Calculated properties

Within HSE06, the (11-20) surface of YCu2As2 (space group P-3m1) (6.0 Å film) (remark: doubtful: it includes the strain energy of another functional's geometry) is found to have an E<sub>surf</sub> of 0.99 J/m².
Ga1 Y4 Zn3 (space group R-3m, #166) was studied in r2SCAN, where its formation enthalpy equals -0.48 eV atom⁻¹.
Within HSE12, the Au2 Mo1 Ni1 (110) surface (space group P4mm, #99) (thickness t = 5.8 Å) is found to have a WF of 4.55 eV.
Within PBEsol, Cu1 Ni1 O7 V2 (space group Cc, #9) (remark: doubtful: two programs disagree under PBEsol) is found to have a magnetic moment of 0.27 μB/atom.
Hf1 N8 Sc6 Ti3 (space group Cm, #8) was studied in r2SCAN, where its density equals 5.360 g/cm³, its mean nearest-neighbour distance equals 2.179 Å, its lattice parameter a equals 25.82 Å, its b equals 3.128 Å, its c-axis lattice parameter equals 5.414 Å and its angle β between the conventional lattice vectors a and c equals 94.00 deg.
Within r2SCAN, a neutral Cu vacancy (4-fold site) in CaLa2Cu4Si4 (space group Immm) (33-atom cell) is found to have a mean outward displacement of first-shell atoms from the defect site of 0.064 Å and a largest host-atom relaxation distance of 0.113 Å.
Within HSE06, the Pd1 Pt1 (11-20) surface (space group P-6m2, #187) (thickness t = 6.8 Å) (remark: doubtful: it includes the strain energy of another functional's geometry) is found to have an E<sub>surf</sub> of 1.68 J/m².
Neutral C<sub>i</sub> in C3 N3 Nb4 Ta2 (space group P-3m1, #164) (48-atom cell, μ<sub>i</sub> = μ<sub>i</sub>(pure element)) was studied in MACE-MPA-0 (machine-learned potential), where its defect formation energy equals 3.12 eV.